Relaxed structures from a DFT study of interstitial B at the (110) twin boundary in MnP-type NiSi

They can include metastable forms and reference structures, such as a clean host or a free molecule. Learned potentials proposed many of the starting structures, and made any amorphous part.

A slab (72 Ni and 72 Si atoms), relaxed in r2SCAN with the first 24 atoms held:
144
Lattice="5.5689 6.1081 0 -5.5689 6.1081 0 0 0 37.12" pbc="T T F"
Si -1.821 2.359 17.306
Si -1.821 8.467 17.306
Ni 0.339 1.717 17.931
Ni -2.386 4.613 17.909
Ni 3.183 4.613 17.909
Ni 0.339 7.825 17.931
Si 1.032 3.9 18.268
Si 1.032 10.008 18.268
Si -3.737 6.305 18.835
Si 1.832 6.305 18.835
Ni -0.304 5.476 19.248
Ni -3.089 8.527 19.225
Ni 2.48 8.527 19.225
Ni -0.304 11.584 19.248
Si -0.96 3.261 19.644
Si -0.96 9.369 19.644
Si -1.754 6.962 20.218
Si 3.815 6.962 20.218
Ni -2.452 4.786 20.535
Ni 3.117 4.786 20.535
Ni 0.395 1.574 20.56
Ni 0.395 7.682 20.56
Si -4.607 5.432 21.175
Si 0.962 5.431 21.175
Si -1.678 5.713 6.49
Si 3.891 5.713 6.491
Ni 0.267 0.664 6.888
Ni -2.466 3.626 6.942
Ni 3.103 3.626 6.942
Ni 0.267 6.772 6.888
Si 0.972 2.781 7.088
Si 0.972 8.889 7.088
Si -3.854 5.217 7.542
Si 1.714 5.217 7.542
Ni -3.097 7.354 8.02
Ni 2.472 7.354 8.02
Ni -0.347 4.446 8.071
Ni -0.347 10.555 8.071
Si -0.966 6.738 8.691
Si 4.603 6.738 8.691
Si -1.86 2.967 8.978
Si -1.859 9.075 8.978
Ni 0.361 2.299 9.463
Ni -2.452 5.242 9.475
Ni 3.117 5.242 9.475
Ni 0.361 8.407 9.463
Si 0.935 4.534 9.973
Si 0.935 10.642 9.973
Si -3.68 6.991 10.336
Si 1.889 6.991 10.335
Ni 2.45 3.128 10.918
Ni -0.332 6.239 10.872
Ni 5.237 6.239 10.872
Ni 2.45 9.236 10.918
Si -0.926 2.393 11.378
Si -0.926 8.501 11.378
Si -1.857 4.842 11.763
Si 3.712 4.842 11.763
Ni 0.348 4.103 12.25
Ni -2.438 7.093 12.316
Ni 3.131 7.093 12.316
Ni 0.348 10.21 12.25
Si -4.627 6.368 12.77
Si 0.942 6.369 12.77
Si 1.856 2.696 13.176
Si 1.857 8.804 13.176
Ni -0.329 1.973 13.664
Ni -3.115 4.957 13.698
Ni 2.454 4.957 13.697
Ni -0.329 8.081 13.664
Si -0.923 4.231 14.151
Si -0.923 10.339 14.15
Si -1.835 6.656 14.597
Si 3.734 6.656 14.596
Ni -5.215 5.936 15.036
Ni 0.354 5.936 15.037
Ni -2.43 2.81 15.075
Ni -2.43 8.918 15.074
Si 0.942 2.056 15.608
Si 0.942 8.164 15.608
Si -3.678 4.532 15.966
Si 1.892 4.532 15.965
Ni -0.319 3.791 16.38
Ni -0.319 9.899 16.378
Ni -3.122 6.759 16.514
Ni 2.448 6.759 16.513
Si -0.886 6.076 17
Si 4.683 6.076 16.999
Si 1.897 3.035 21.474
Si 1.896 9.145 21.459
Ni -0.349 9.836 21.945
Ni -0.333 3.72 21.974
Ni -3.104 6.858 22.118
Ni 2.465 6.861 22.108
Si -0.889 1.488 22.506
Si -0.894 7.603 22.502
Si -1.829 5.132 22.87
Si 3.721 5.127 22.871
Ni -2.426 2.906 23.42
Ni -5.216 5.88 23.413
Ni 0.354 5.881 23.408
Ni -2.439 9.013 23.435
Si 0.968 9.724 23.828
Si 0.944 3.649 23.915
Si -3.711 7.314 24.338
Si 1.851 7.315 24.334
Ni -0.329 8.031 24.741
Ni -0.333 1.952 24.753
Ni -3.1 5.058 24.79
Ni 2.448 5.063 24.823
Si 4.635 5.819 25.316
Si -0.891 5.783 25.36
Si -1.861 3.339 25.679
Si -1.843 9.451 25.668
Ni 0.365 10.205 26.036
Ni -2.4 7.207 26.234
Ni 3.113 7.194 26.229
Ni 0.322 4.063 26.275
Si 0.97 1.81 26.672
Si 0.883 7.912 26.704
Si -3.75 5.529 27.065
Si 1.889 5.484 27.168
Ni 2.35 9.396 27.52
Ni 2.503 3.257 27.618
Ni 5.26 6.234 27.598
Ni -0.295 6.199 27.696
Si -0.883 10.063 27.907
Si -1.197 4.091 28.077
Si 3.736 7.677 28.468
Si -1.82 7.577 28.554
Ni 0.312 2.516 28.726
Ni 3.264 5.388 29.003
Ni 0.375 8.385 28.96
Ni -2.792 5.504 29.098
Si 1.021 6.25 29.645
Ni 0.245 10.702 29.741
Si -4.886 6.674 29.79
Si 1.689 3.969 29.872
Si 2.205 9.637 29.961
Ni -0.445 4.617 30.064
Ni -3.195 8.018 30.17
Ni 2.61 7.565 30.331
Si -1.476 9.444 30.341
Si -1.033 2.543 30.746

A slab (72 Ni and 72 Si atoms), relaxed in r2SCAN with the first 24 atoms held:
144
Lattice="5.5689 6.1081 0 -5.5689 6.1081 0 0 0 37.12" pbc="T T F"
Si -1.821 2.359 17.306
Si -1.821 8.467 17.306
Ni 0.339 1.717 17.931
Ni -2.386 4.613 17.909
Ni 3.183 4.613 17.909
Ni 0.339 7.825 17.931
Si 1.032 3.9 18.268
Si 1.032 10.008 18.268
Si -3.737 6.305 18.835
Si 1.832 6.305 18.835
Ni -0.304 5.476 19.248
Ni -3.089 8.527 19.225
Ni 2.48 8.527 19.225
Ni -0.304 11.584 19.248
Si -0.96 3.261 19.644
Si -0.96 9.369 19.644
Si -1.754 6.962 20.218
Si 3.815 6.962 20.218
Ni -2.452 4.786 20.535
Ni 3.117 4.786 20.535
Ni 0.395 1.574 20.56
Ni 0.395 7.682 20.56
Si -4.607 5.432 21.175
Si 0.962 5.431 21.175
Si -1.679 5.721 6.492
Si 3.89 5.721 6.493
Ni 0.267 0.672 6.89
Ni -2.466 3.633 6.944
Ni 3.103 3.633 6.944
Ni 0.267 6.78 6.889
Si 0.972 2.789 7.089
Si 0.972 8.897 7.09
Si -3.855 5.224 7.543
Si 1.714 5.224 7.543
Ni -3.097 7.361 8.021
Ni 2.472 7.361 8.022
Ni -0.347 4.454 8.072
Ni -0.347 10.562 8.072
Si -0.967 6.745 8.692
Si 4.602 6.745 8.693
Si -1.859 2.974 8.979
Si -1.859 9.082 8.979
Ni 0.361 2.305 9.464
Ni -2.452 5.249 9.476
Ni 3.117 5.249 9.476
Ni 0.361 8.414 9.465
Si 0.935 4.541 9.974
Si 0.935 10.649 9.974
Si -3.681 6.998 10.337
Si 1.888 6.998 10.337
Ni 2.45 3.134 10.918
Ni -0.332 6.246 10.873
Ni 5.237 6.246 10.873
Ni 2.45 9.243 10.919
Si -0.926 2.399 11.379
Si -0.926 8.507 11.38
Si -1.857 4.848 11.763
Si 3.712 4.848 11.764
Ni 0.348 4.108 12.252
Ni -2.438 7.099 12.317
Ni 3.131 7.099 12.317
Ni 0.348 10.217 12.252
Si -4.626 6.374 12.77
Si 0.942 6.374 12.77
Si 1.856 2.701 13.177
Si 1.856 8.809 13.177
Ni -0.329 1.978 13.665
Ni -3.115 4.961 13.698
Ni 2.453 4.962 13.698
Ni -0.329 8.086 13.666
Si -0.924 4.235 14.151
Si -0.924 10.343 14.152
Si -1.835 6.661 14.597
Si 3.734 6.66 14.597
Ni -5.215 5.939 15.036
Ni 0.353 5.939 15.037
Ni -2.43 2.813 15.075
Ni -2.431 8.922 15.075
Si 0.942 2.058 15.608
Si 0.942 8.166 15.608
Si -3.678 4.535 15.966
Si 1.891 4.535 15.966
Ni -0.32 3.793 16.38
Ni -0.319 9.901 16.38
Ni -3.123 6.761 16.513
Ni 2.447 6.76 16.514
Si -0.887 6.077 17
Si 4.683 6.077 16.999
Si 1.893 3.04 21.479
Si 1.895 9.146 21.473
Ni -0.338 3.719 21.969
Ni -0.336 9.827 21.98
Ni -3.104 6.859 22.094
Ni 2.465 6.86 22.111
Si -0.896 1.492 22.504
Si -0.897 7.597 22.503
Si -1.843 5.127 22.878
Si 3.72 5.125 22.87
Ni -2.43 2.904 23.428
Ni -5.214 5.877 23.394
Ni 0.356 5.881 23.402
Ni -2.434 9.01 23.434
Si 0.952 3.643 23.906
Si 0.966 9.738 23.895
Si -3.712 7.3 24.309
Si 1.859 7.305 24.339
Ni -0.331 1.932 24.743
Ni -0.333 8.046 24.744
Ni -3.098 5.043 24.839
Ni 2.463 5.059 24.809
Si -0.899 5.76 25.31
Si 4.665 5.778 25.311
Si -1.849 3.299 25.7
Si -1.851 9.444 25.683
Ni 0.354 4.067 26.229
Ni 3.103 7.11 26.244
Ni -2.412 7.2 26.191
Ni 0.361 10.166 26.181
Si 0.965 1.795 26.654
Si 0.881 7.89 26.698
Si -3.644 5.472 27.161
Si 1.863 5.47 27.39
Ni -0.347 6.172 27.544
Ni 5.329 6.243 27.529
Ni 2.441 3.224 27.579
Ni 2.412 9.292 27.552
Si -1.162 10.322 27.963
Si -1.046 3.976 28.084
Si 3.609 7.409 28.445
Si -1.779 7.635 28.443
Ni 0.282 2.305 28.854
Ni -2.421 5.502 29.144
Ni 0.439 8.053 29.102
Ni 0.82 10.456 29.081
Ni 1.992 6.223 29.645
Si -4.527 6.44 29.717
Si 1.504 4.032 29.795
Ni 4.421 5.608 29.861
Si 2.451 9.119 29.91
Si -0.264 5.989 29.998
Ni -3.105 8.15 30.087
Si -1.168 9.379 30.23
Ni -0.95 3.817 30.371
Si -1.138 1.57 30.784

A slab (72 Ni and 72 Si atoms), relaxed in r2SCAN with the first 24 atoms held:
144
Lattice="5.5689 6.1081 0 -5.5689 6.1081 0 0 0 37.12" pbc="T T F"
Si -1.821 2.359 17.306
Si -1.821 8.467 17.306
Ni 0.339 1.717 17.931
Ni -2.386 4.613 17.909
Ni 3.183 4.613 17.909
Ni 0.339 7.825 17.931
Si 1.032 3.9 18.268
Si 1.032 10.008 18.268
Si -3.737 6.305 18.835
Si 1.832 6.305 18.835
Ni -0.304 5.476 19.248
Ni -3.089 8.527 19.225
Ni 2.48 8.527 19.225
Ni -0.304 11.584 19.248
Si -0.96 3.261 19.644
Si -0.96 9.369 19.644
Si -1.754 6.962 20.218
Si 3.815 6.962 20.218
Ni -2.452 4.786 20.535
Ni 3.117 4.786 20.535
Ni 0.395 1.574 20.56
Ni 0.395 7.682 20.56
Si -4.607 5.432 21.175
Si 0.962 5.431 21.175
Si -1.678 5.715 6.489
Si 3.89 5.716 6.491
Ni 0.267 0.666 6.888
Ni -2.466 3.627 6.942
Ni 3.103 3.628 6.942
Ni 0.267 6.774 6.888
Si 0.972 2.784 7.088
Si 0.972 8.891 7.088
Si -3.854 5.219 7.542
Si 1.715 5.219 7.542
Ni -3.097 7.356 8.021
Ni 2.472 7.356 8.02
Ni -0.347 4.448 8.071
Ni -0.347 10.557 8.071
Si -0.967 6.74 8.69
Si 4.603 6.74 8.691
Si -1.859 2.969 8.978
Si -1.859 9.077 8.977
Ni 0.361 2.301 9.463
Ni -2.452 5.244 9.475
Ni 3.117 5.244 9.476
Ni 0.361 8.409 9.463
Si 0.935 4.536 9.973
Si 0.935 10.644 9.973
Si -3.68 6.993 10.336
Si 1.888 6.993 10.335
Ni 2.45 3.13 10.917
Ni -0.332 6.241 10.871
Ni 5.237 6.242 10.872
Ni 2.45 9.238 10.917
Si -0.926 2.395 11.378
Si -0.926 8.503 11.378
Si -1.857 4.844 11.762
Si 3.712 4.844 11.763
Ni 0.348 4.104 12.251
Ni -2.437 7.095 12.316
Ni 3.131 7.095 12.316
Ni 0.348 10.212 12.25
Si -4.626 6.37 12.77
Si 0.942 6.37 12.769
Si 1.857 2.698 13.176
Si 1.857 8.806 13.176
Ni -0.328 1.975 13.664
Ni -3.115 4.958 13.697
Ni 2.454 4.959 13.697
Ni -0.329 8.083 13.665
Si -0.923 4.232 14.151
Si -0.923 10.341 14.151
Si -1.835 6.658 14.596
Si 3.735 6.657 14.596
Ni -5.215 5.937 15.035
Ni 0.353 5.937 15.036
Ni -2.43 2.811 15.074
Ni -2.43 8.919 15.074
Si 0.942 2.056 15.608
Si 0.942 8.165 15.608
Si -3.677 4.533 15.965
Si 1.891 4.533 15.965
Ni -0.319 3.791 16.38
Ni -0.319 9.899 16.379
Ni -3.122 6.759 16.512
Ni 2.448 6.759 16.512
Si -0.887 6.076 17
Si 4.684 6.076 16.999
Si 1.905 3.037 21.494
Si 1.887 9.15 21.467
Ni -0.335 3.719 21.963
Ni -0.344 9.832 21.975
Ni -3.11 6.871 22.094
Ni 2.46 6.867 22.103
Si -0.903 1.498 22.506
Si -0.909 7.619 22.52
Si -1.836 5.136 22.855
Si 3.717 5.126 22.872
Ni -2.44 2.913 23.418
Ni -5.228 5.877 23.387
Ni 0.357 5.898 23.377
Ni -2.44 9.013 23.495
Si 0.934 3.649 23.912
Si 0.943 9.749 23.897
Si -3.761 7.313 24.289
Si 1.841 7.325 24.32
Ni -0.347 1.94 24.757
Ni -3.096 5.049 24.79
Ni 2.451 5.062 24.798
Ni -0.335 8.064 24.784
Si -0.893 5.745 25.272
Si 4.661 5.762 25.319
Si -1.859 3.347 25.685
Si -1.84 9.508 25.842
Ni -2.425 7.198 26.079
Ni 0.36 10.173 26.139
Ni 0.337 4.034 26.244
Ni 3.143 7.193 26.184
Si 1 1.814 26.683
Si 0.916 7.956 26.728
Si -3.769 5.522 27.135
Si 1.901 5.491 27.058
Ni -0.313 6.183 27.471
Ni 5.218 6.252 27.542
Ni 2.4 9.411 27.555
Ni 2.481 3.319 27.796
Si -1.022 4.078 28.155
Si -1.954 7.47 28.216
Si 3.761 7.726 28.366
Ni 0.338 2.369 28.801
Si 3.588 5.205 28.969
Ni 0.493 10.486 29.015
Ni 0.55 7.966 29.067
Ni 1.178 5.196 29.246
Ni -2.638 5.355 29.18
Si -4.749 6.426 29.824
Si -1.254 9.198 29.775
Si 2.354 9.311 29.95
Si -0.709 6.335 30.086
Ni 2.614 7.011 30.107
Ni -2.896 7.708 30.178
Ni -0.762 4.029 30.426
Si 1.455 3.409 30.567
Si -0.971 1.758 30.799

A slab (1 B, 72 Ni and 72 Si atoms), relaxed in r2SCAN with the first 24 atoms held:
145
Lattice="5.5689 6.1081 0 -5.5689 6.1081 0 0 0 37.12" pbc="T T F"
Si -1.821 2.359 17.306
Si -1.821 8.467 17.306
Ni 0.339 1.717 17.931
Ni -2.386 4.613 17.909
Ni 3.183 4.613 17.909
Ni 0.339 7.825 17.931
Si 1.032 3.9 18.268
Si 1.032 10.008 18.268
Si -3.737 6.305 18.835
Si 1.832 6.305 18.835
Ni -0.304 5.476 19.248
Ni -3.089 8.527 19.225
Ni 2.48 8.527 19.225
Ni -0.304 11.584 19.248
Si -0.96 3.261 19.644
Si -0.96 9.369 19.644
Si -1.754 6.962 20.218
Si 3.815 6.962 20.218
Ni -2.452 4.786 20.535
Ni 3.117 4.786 20.535
Ni 0.395 1.574 20.56
Ni 0.395 7.682 20.56
Si -4.607 5.432 21.175
Si 0.962 5.431 21.175
Si -1.679 5.717 6.491
Si 3.89 5.717 6.492
Ni 0.267 0.667 6.888
Ni -2.467 3.629 6.943
Ni 3.102 3.629 6.943
Ni 0.267 6.775 6.888
Si 0.971 2.785 7.088
Si 0.972 8.893 7.088
Si -3.855 5.22 7.542
Si 1.714 5.22 7.542
Ni -3.098 7.357 8.02
Ni 2.471 7.357 8.02
Ni -0.348 4.45 8.072
Ni -0.347 10.558 8.071
Si -0.967 6.741 8.691
Si 4.602 6.741 8.692
Si -1.86 2.97 8.978
Si -1.86 9.078 8.978
Ni 0.36 2.302 9.463
Ni -2.453 5.245 9.476
Ni 3.117 5.245 9.475
Ni 0.361 8.41 9.463
Si 0.935 4.537 9.973
Si 0.934 10.645 9.973
Si -3.681 6.994 10.335
Si 1.888 6.994 10.336
Ni 2.449 3.131 10.918
Ni -0.333 6.242 10.872
Ni 5.236 6.242 10.873
Ni 2.449 9.239 10.918
Si -0.927 2.395 11.379
Si -0.926 8.503 11.379
Si -1.858 4.845 11.763
Si 3.711 4.845 11.763
Ni 0.348 4.105 12.251
Ni -2.438 7.095 12.316
Ni 3.131 7.095 12.316
Ni 0.348 10.213 12.25
Si -4.627 6.37 12.77
Si 0.942 6.371 12.77
Si 1.856 2.698 13.177
Si 1.856 8.806 13.176
Ni -0.329 1.975 13.664
Ni -3.116 4.959 13.698
Ni 2.453 4.959 13.698
Ni -0.329 8.083 13.665
Si -0.924 4.233 14.151
Si -0.924 10.341 14.151
Si -1.835 6.658 14.596
Si 3.734 6.658 14.597
Ni -5.216 5.937 15.037
Ni 0.353 5.937 15.036
Ni -2.43 2.811 15.074
Ni -2.431 8.92 15.075
Si 0.942 2.056 15.607
Si 0.942 8.164 15.608
Si -3.678 4.532 15.966
Si 1.891 4.533 15.966
Ni -0.319 3.791 16.38
Ni -0.319 9.899 16.379
Ni -3.122 6.759 16.512
Ni 2.447 6.759 16.514
Si -0.886 6.076 16.999
Si 4.682 6.077 17
Si 1.896 3.036 21.463
Si 1.898 9.142 21.473
Ni -0.346 3.726 21.952
Ni -0.335 9.831 21.961
Ni -3.105 6.859 22.105
Ni 2.462 6.861 22.117
Si -0.895 1.496 22.505
Si -0.889 7.601 22.509
Si -1.843 5.128 22.866
Si 3.734 5.13 22.859
Ni -2.439 2.902 23.444
Ni -5.218 5.879 23.41
Ni 0.355 5.88 23.412
Ni -2.428 9.015 23.421
Si 0.963 3.616 23.843
Si 0.949 9.746 23.887
Si -3.722 7.317 24.326
Si 1.849 7.315 24.341
Ni -0.333 1.922 24.751
Ni -3.11 5.057 24.807
Ni 2.465 5.065 24.788
Ni -0.331 8.051 24.765
Si -0.923 5.802 25.319
Si 4.664 5.794 25.346
Si -1.85 3.339 25.692
Si -1.853 9.455 25.671
Ni 0.367 4.086 26.07
Ni -2.447 7.175 26.204
Ni 3.151 7.202 26.225
Ni 0.346 10.188 26.184
Si 0.893 1.792 26.718
Si 0.93 7.94 26.721
Si 1.825 5.524 27.078
Si -3.66 5.459 27.152
Ni 2.373 3.279 27.526
Ni -0.307 6.211 27.643
Ni 5.3 6.155 27.682
Ni 2.479 9.337 27.659
Si -0.876 3.93 27.945
Si -1.074 10.088 28.063
Si -1.92 7.677 28.375
Si 3.77 7.526 28.515
Ni 0.23 8.351 28.932
Ni 0.381 2.298 29.005
Ni -2.31 5.327 29.072
Ni 2.866 5.436 29.052
B 1.103 6.435 29.25
Si -4.514 6.196 29.607
Si 2.148 3.486 29.942
Ni 0.165 4.682 29.85
Si 1.657 9.915 29.895
Ni 2.306 7.8 30.088
Ni -0.406 10.713 30.06
Si -1.503 3.159 30.319
Ni -2.899 7.481 30.329
Si -0.702 6.665 30.407
Si -1.225 8.92 31.072
